DFT results

At the r2SCAN+rVV10 with HSE06 band edges level, S substituting for O (S_O) in C6H5K2NaO7 (sodium dipotassium citrate) (space group P-1) (site 2i at 0.41 0.09 0.2) (remark: further charges may be stable) shows a ZPL position for electron capture by a center of charge +1 of 5.20 eV, a Franck–Condon shift for electron capture at charge +1 of 1.08 eV, an avg. phonon energy (e⁻ capture at q = +1) of 103 meV, a classical CC-diagram barrier to nonradiative electron trapping by a defect of charge +1 of 3.92 eV, an emission maximum assuming radiative electron capture by a center of charge +1 of 4.12 eV and an emission bandwidth at 300 K for electron capture by a center of charge +1 of 0.80 eV.